{"formula": "Rh5NiAl4", "sg": "P4/mmm", "xc": "PBEsol+DMFT", "maximum long-time d-shell magnetic moment in the paramagnetic phase [μB]": 0.685, "maximum short-time (τ = 0) d-shell moment [μB]": 1.160}
{"formula": "TiFeO4", "sg": "I-4m2", "case": "osmium-for-iron substitution (Os_Fe), on 1 of 5 sublattice sites", "xc": "r2SCAN meta-GGA", "remark": "doubtful", "D(E) averaged from about 0.4 eV below to about 0.4 eV above E_F [states/eV per atom]": 0.186, "DOS spin polarization near E_F [%]": -9.05, "total spin magnetic moment of the cell [μB]": 16, "largest single-site spin moment (m_max) [μB]": 3.653}
{"formula": "Ir2CoGe4", "sg": "C2/m", "case": "(001) surface, 11.1 Å film", "xc": "r2SCAN+rVV10", "remark": "doubtful: it includes the strain energy of another functional's geometry", "specific surface energy [J/m^2]": 1.69}
{"formula": "Ni3In4", "sg": "C2/m", "case": "(110) surface, 7.8 Å film", "xc": "DFT (PBEsol)", "specific surface energy [J/m^2]": 1.22}
{"formula": "LiInF3", "sg": "P-1", "xc": "DFT (PBEsol)", "directionally averaged hole effective mass (harmonic mean) [m_0]": 1.420, "G_VRH [GPa]": 7.91, "Young's modulus E in the Hill approximation [GPa]": 21.65, "Poisson's ratio (Voigt–Reuss–Hill average)": 0.369, "longitudinal wave velocity of the polycrystalline aggregate [km s⁻¹]": 3.171}
{"formula": "Y2CuS2Te2O14", "sg": "P-1", "xc": "DFT (PBEsol)", "net magnetization [μB/atom]": 0.05}
{"formula": "SrY2F8", "sg": "P4/mmm", "case": "oxygen-for-fluorine substitution (O_F), on 1 of 24 sublattice sites", "xc": "SevenNet-l3i5+D3(BJ) (machine-learned potential)", "substitutional energy [eV]": 4.14}
{"formula": "BaHf2O5", "sg": "C2/m", "case": "sulfur-for-oxygen substitution (S_O) (site 5 of 8), on 1 of 30 sublattice sites", "xc": "DFT (PBEsol)", "substitutional energy [eV]": 3.04}
{"formula": "ordered In0.25Ga0.25Al0.5P", "sg": "P-4m2", "case": "cadmium-for-aluminum substitution (Cd_Al) (site 3 of 3), on 1 of 8 sublattice sites", "xc": "r2SCAN-L", "remark": "doubtful: it includes the strain energy of another functional's geometry", "substitutional energy [eV]": 2.04}
{"formula": "BaMg5Pt2", "sg": "Immm", "xc": "r2SCAN+SOC", "average volume per atom [Å³/atom]": 23.6}
{"formula": "Lu3Ru2Ni", "sg": "P4/mmm", "xc": "r2SCAN meta-GGA", "D(E) averaged from about 0.4 eV below to about 0.4 eV above E_F [states/eV per atom]": 0.516, "G_VRH [GPa]": 57.84, "Young's modulus E in the Hill approximation [GPa]": 150.0, "elastic constant C11 [GPa]": 227.1, "elastic constant C12 [GPa]": 74.62, "elastic constant C13 [GPa]": 71.64}
{"formula": "PdAg2(001)", "sg": "I4/mmm", "case": "d_slab = 17.8 Å", "xc": "r2SCAN meta-GGA", "average distance from each atom to its closest neighbor [Å]": 2.806, "film thickness (nucleus to nucleus) [Å]": 15.75, "min. internuclear distance [Å]": 2.794}
{"formula": "MnB", "sg": "Cmcm", "case": "(100) surface, 4.4 Å film", "xc": "HSE06 hybrid DFT", "remark": "doubtful: it includes the strain energy of another functional's geometry", "specific surface energy [J/m^2]": 2.64}
{"formula": "Co2Se3(0001)", "sg": "R-3c", "case": "d_slab = 5.2 Å", "xc": "PBEsol+SOC", "net magnetization [μB/atom]": 0.34}
{"formula": "ScAu2AgGa2(11-20)", "sg": "P-3m1", "case": "d_slab = 6.7 Å", "xc": "SOGGA", "calculated bandgap energy [eV]": 0.00}
{"formula": "PtNi2CuAl4(110)", "sg": "P4mm", "case": "d_slab = 6.2 Å", "xc": "HSE06 hybrid DFT", "calculated bandgap energy [eV]": 0.00}